Calculations on O4TaZr (P21/c, no. 14) with hybrid DFT (HSE06) yield a magnetic moment of 0.0 μB per atom.